Calculated properties

## bare Pt(111), ordered monolayer of the carboxylic acid C7HF5O2 (R-COOH → RCOO* + ½ H2, R = pentafluorophenyl), 3.75 molecules per nm², 2 per cell
r²SCAN+rVV10 on rev-vdW-DF2 geometries results
remark: not checked against measurements
average reaction energy per adsorbate (uncoated surface and gas as reference, negative = favourable): -0.93 eV
surface work function prior to functionalisation: 5.83 eV

## bare Ru(0001), ordered monolayer of the carboxylic acid C8H8O2 (R-COOH → RCOO* + ½ H2, R = benzyl), 3.17 molecules per nm², 1 per cell
rev-vdW-DF2 results
remark: not checked against measurements
average reaction energy per adsorbate (uncoated surface and gas as reference, negative = favourable): -1.82 eV
reaction energy per unit area relative to the uncoated surface and gas-phase molecules (negative = favorable): -5.8 eV/nm²
surface work function prior to functionalisation: 5.38 eV

## clean rutile SnO2(110), ordered monolayer of the sulfonic acid C4H10O3S (R-SO3H → RSO3* + H*, R = butyl, H* on a surface anion), 2.33 molecules/nm², 1 per cell
optB88-vdW on rev-vdW-DF2 geometries results
remark: not checked against measurements; sensitive to the slab's thickness
average reaction energy per adsorbate (uncoated surface and gas as reference, negative = favourable): -3.52 eV

## adsorbate-free Au(111) surface, ordered monolayer of the phosphonic acid C12H11O3P (R-PO(OH)2 → RPO3H* + ½ H2, R = biphenyl-4-yl), 3.92 molecules/nm², 2 per cell
r²SCAN+rVV10 on rev-vdW-DF2 geometries results
remark: not checked against measurements; without the herringbone reconstruction
average reaction energy per adsorbate (uncoated surface and gas as reference, negative = favourable): -1.18 eV
surface work function prior to functionalisation: 5.30 eV

## adsorbate-free Rh(111) surface, ordered monolayer of the amine C12H27N (R-NH2 → RNH2*, R = dodecyl), 4.6 molecules/nm², 2 per cell
rev-vdW-DF2 results
remark: not checked against measurements
average reaction energy per adsorbate (uncoated surface and gas as reference, negative = favourable): -1.93 eV
reaction energy per unit area relative to the uncoated surface and gas-phase molecules (negative = favorable): -8.9 eV/nm²
surface work function prior to functionalisation: 5.46 eV

## adsorbate-free monoclinic WO3(001) surface, ordered monolayer of the phosphonic acid C7H9O3P (R-PO(OH)2 → RPO3H* + H*, R = benzyl, H* on a surface anion), 3.69 molecules/nm², 2 per cell
optB88-vdW on rev-vdW-DF2 geometries results
remark: not checked against measurements; protons moved, so the layer isn't quite the equation's product
average reaction energy per adsorbate (uncoated surface and gas as reference, negative = favourable): -2.64 eV

## adsorbate-free Ag(111) surface, ordered monolayer of the carboxylic acid C13H23F3O2 (R-COOH → RCOO* + ½ H2, R = 12,12,12-trifluorododecyl), 3.97 molecules/nm², 2 per cell
rev-vdW-DF2 results
remark: not checked against measurements
average reaction energy per adsorbate (uncoated surface and gas as reference, negative = favourable): -1.21 eV
reaction energy per unit area relative to the uncoated surface and gas-phase molecules (negative = favorable): -4.8 eV/nm²
surface work function prior to functionalisation: 4.80 eV

## clean MgO(100) surface, ordered monolayer of the amine C4H11N (R-NH2 → RNH2*, R = butyl), 3.79 molecules/nm², 1 per cell
rev-vdW-DF2 results
remark: not checked against measurements
average reaction energy per adsorbate (uncoated surface and gas as reference, negative = favourable): -0.81 eV
reaction energy per unit area relative to the uncoated surface and gas-phase molecules (negative = favorable): -3.1 eV/nm²

## adsorbate-free Al(111) surface, ordered monolayer of the phosphonic acid C12H27O3P (R-PO(OH)2 → RPO3* + H2, R = dodecyl), 3.63 molecules/nm², 1 per cell
rev-vdW-DF2 results
remark: not checked against measurements; a thicker slab binds a little more weakly
average reaction energy per adsorbate (uncoated surface and gas as reference, negative = favourable): -4.12 eV
reaction energy per unit area relative to the uncoated surface and gas-phase molecules (negative = favorable): -14.9 eV/nm²

## adsorbate-free Ir(111) surface, ordered monolayer of the amine C10H6F17N (R-NH2 → RNH2*, R = 1H,1H,2H,2H-perfluorodecyl), 3.14 molecules/nm², 2 per cell
r²SCAN+rVV10 on rev-vdW-DF2 geometries results
remark: not checked against measurements; a thicker slab probably binds a little more strongly
average reaction energy per adsorbate (uncoated surface and gas as reference, negative = favourable): -2.22 eV

## clean wurtzite ZnO(10-10) slab, ordered monolayer of the thiol C12H10S (R-SH → RS* + H*, R = biphenyl-4-yl, H* on a surface anion), 2.98 molecules/nm², 1 per cell
BEEF-vdW on rev-vdW-DF2 geometries results
remark: not checked against measurements
average reaction energy per adsorbate (uncoated surface and gas as reference, negative = favourable): -2.36 eV

## H-terminated diamond(111), with one H on each top C atom, ordered monolayer of the alkyne C6H10 (C-H* + R-C≡CH → C-CH=CHR*, R = butyl), 3.65 molecules/nm², 1 per cell
r²SCAN+rVV10 on rev-vdW-DF2 geometries results
remark: not checked against measurements
average reaction energy per adsorbate (uncoated surface and gas as reference, negative = favourable): -1.55 eV

## clean AlN(10-10) surface, ordered monolayer of the sulfonic acid C4H10O3S (R-SO3H → RSO3* + H*, R = butyl, H* on a surface anion), 3.24 molecules/nm², 1 per cell
BEEF-vdW on rev-vdW-DF2 geometries results
remark: not checked against measurements
average reaction energy per adsorbate (uncoated surface and gas as reference, negative = favourable): -4.93 eV

## clean RuAl(110) surface, ordered monolayer of the thiol C2H6S (R-SH → RS* + ½ H2, R = ethyl), 5.32 molecules/nm², 2 per cell
optB88-vdW on rev-vdW-DF2 geometries results
remark: not checked against measurements; r2SCAN+rVV10's magnetism here may be an artefact
average reaction energy per adsorbate (uncoated surface and gas as reference, negative = favourable): -2.10 eV

## clean GaN(10-10) surface, ordered monolayer of the carboxylic acid C12H24O2 (R-COOH → RCOO* + H*, R = undecyl, H* on a surface anion), 4.06 molecules/nm², 2 per cell
rev-vdW-DF2 results
remark: not checked against measurements
average reaction energy per adsorbate (uncoated surface and gas as reference, negative = favourable): -3.88 eV
reaction energy per unit area relative to the uncoated surface and gas-phase molecules (negative = favorable): -15.8 eV/nm²

## adsorbate-free monoclinic ZrO2(-111) surface, ordered monolayer of the thiol C11H22S (R-SH → RS* + H*, R = undec-10-enyl, H* on a surface anion), 2.25 molecules/nm², 1 per cell
rev-vdW-DF2 results
remark: not checked against measurements
average reaction energy per adsorbate (uncoated surface and gas as reference, negative = favourable): -2.29 eV
reaction energy per unit area relative to the uncoated surface and gas-phase molecules (negative = favorable): -5.2 eV/nm²

## adsorbate-free Cu(100) surface, ordered monolayer of C6H6O (R-OH → RO* + ½ H2, R = phenyl), 4.51 molecules/nm², 2 per cell
r²SCAN+rVV10 on rev-vdW-DF2 geometries results
remark: not checked against measurements
average reaction energy per adsorbate (uncoated surface and gas as reference, negative = favourable): -0.99 eV
surface work function prior to functionalisation: 4.65 eV

## (111)-oriented germanium passivated with one hydrogen atom on each topmost atom, ordered monolayer of the alkyne C14H26 (Ge-H* + R-C≡CH → Ge-CH=CHR*, R = dodecyl), 4.81 molecules/nm², 2 per cell
rev-vdW-DF2 results
remark: not checked against measurements
average reaction energy per adsorbate (uncoated surface and gas as reference, negative = favourable): -2.92 eV
reaction energy per unit area relative to the uncoated surface and gas-phase molecules (negative = favorable): -14.0 eV/nm²

## bare Ga2O3(010) in its β phase, ordered monolayer of the phosphonic acid C10H6F17O3P (R-PO(OH)2 → RPO3H* + H*, R = 1H,1H,2H,2H-perfluorodecyl, H* on a surface anion), 2.91 molecules/nm², 2 per cell
r²SCAN+rVV10 on rev-vdW-DF2 geometries results
remark: not checked against measurements; the uncoated surface has a lower, rebuilt form; protons moved, so the layer isn't quite the equation's product; includes a rearrangement of the surface
average reaction energy per adsorbate (uncoated surface and gas as reference, negative = favourable): -5.03 eV

## clean TiN(100) surface, ordered monolayer of the alcohol C8H18O (R-OH → RO* + ½ H2, R = octyl), 4.48 molecules/nm², 2 per cell
BEEF-vdW on rev-vdW-DF2 geometries results
remark: not checked against measurements
average reaction energy per adsorbate (uncoated surface and gas as reference, negative = favourable): -1.57 eV
surface work function prior to functionalisation: 3.14 eV

## bare α-Al2O3(1-102), ordered monolayer of the carboxylic acid C13H26O2 (R-COOH → RCOO* + H*, R = dodecyl, H* on a surface anion), 2.74 molecules per nm², 2 per cell
rev-vdW-DF2 results
remark: not checked against measurements
average reaction energy per adsorbate (uncoated surface and gas as reference, negative = favourable): -3.79 eV
reaction energy per unit area relative to the uncoated surface and gas-phase molecules (negative = favorable): -10.4 eV/nm²

## bare tetragonal SrTiO3(001), TiO2-ended, ordered monolayer of the carboxylic acid C11H5F17O2 (R-COOH → RCOO* + H*, R = 1H,1H,2H,2H-perfluorodecyl, H* on a surface anion), 3.3 molecules/nm², 1 per cell
rev-vdW-DF2 results
remark: not checked against measurements
average reaction energy per adsorbate (uncoated surface and gas as reference, negative = favourable): -2.76 eV
reaction energy per unit area relative to the uncoated surface and gas-phase molecules (negative = favorable): -9.1 eV/nm²

## clean rutile GeO2(110), ordered monolayer of the thiol C4H10S (R-SH → RS* + H*, R = butyl, H* on a surface anion), 2.8 molecules/nm², 1 per cell
optB88-vdW on rev-vdW-DF2 geometries results
remark: not checked against measurements; sensitive to the slab's thickness
average reaction energy per adsorbate (uncoated surface and gas as reference, negative = favourable): -1.91 eV

## bare CoSi2(111), ending in a Si-Co-Si trilayer, ordered monolayer of the phosphonic acid C6H7O3P (R-PO(OH)2 → RPO3H* + ½ H2, R = phenyl), 3.28 molecules/nm², 2 per cell
r²SCAN+rVV10 on rev-vdW-DF2 geometries results
remark: not checked against measurements; a proton has passed between the heads, so the equation gives their average form
average reaction energy per adsorbate (uncoated surface and gas as reference, negative = favourable): -2.44 eV